## Mg2Zn2Se3Te (010) (No. 8), 10.4 Å film
PBEsol results
computed smallest direct gap: 2.111 eV

## AlBN2 (11-20) (No. 160), 4.3 Å film
vdW-DF-cx results
remark: doubtful: it includes the strain energy of another functional's geometry
surface energy: 2.26 J/m2